Calculated properties

| Crystal | Symmetry | Case | Functional | Remark | Result |
|---|---|---|---|---|---|
| Hf3Ir2PdGaAl2 | Amm2, #38 | - | r2SCAN meta-GGA | - | DOS within ~0.2 eV of EF 0.396 states/eV per atom |
| Y3AsO6 | R-3, #148 | - | DFT (PBEsol) | - | computed band-gap energy 2.8 eV |
| V2MoSn | Ama2, #40 | -0.75% (010) biaxial strain | PET-OMat-S (machine-learned potential) | - | strain energy 1.559 meV/atom; mean in-plane stress σ∥ (positive = tensile) -2.044 GPa |
| AlGaTe2 | P4/nmm, #129 | -1% (001) biaxial strain | PET-OMat-S (machine-learned potential) | - | cell volume per atom 25 A^3/atom |
| Ag2AlInS2Te2 | C2, #5 | - | PET-MAD-S 1.6 (machine-learned potential) | without LO-TO splitting | top zone-centre optical mode 409 cm⁻¹ |
| C6H12N2S4 | P-1, #2 | at a pressure of 4 GPa | HISS | - | computed minimum direct band gap 1.252 eV; hole eff. mass (directional harmonic avg.) 1.165 m0 |
| Cs2UO2Cl4 | C2/m, #12 | - | MGGAC | doubtful | hole eff. mass (directional harmonic avg.) 6.019 m0 |
| B6N3As2Sb | Cm, #8 | - | DFT (PBEsol) | - | cell volume per atom 10 A^3/atom |
| SnGe4S3Te2 | R3m, #160 | +2.4% (0001) biaxial strain | r2SCAN meta-GGA | - | cell volume per atom 25 A^3/atom |
| V2Mo3 | R-3m, #166 | - | r²SCAN+SOC | doubtful: it includes the strain energy of another functional's geometry | ΔHf -0.1 eV per atom |
| SnGeSi8 | Imm2, #44 | uniaxial strain ∥ [001]: -1% | HSE06 hybrid DFT | - | cell parameter a 3.940 Å; b lattice parameter 3.940 Å; length of lattice vector c 27.64 Å; D_calc 3.220 g/cm^3; average nearest-neighbor distance 2.386 Å; shortest Ge nearest-neighbour distance 2.403 Å |
| RhPt5 | P4/mmm | - | PBEsol+DMFT | - | highest long-lived on-site d-electron moment in the paramagnetic (PM) phase 0.254 μB; largest instantaneous d-shell magnetic moment 1.298 μB; quasiparticle mass renormalization 1.073 |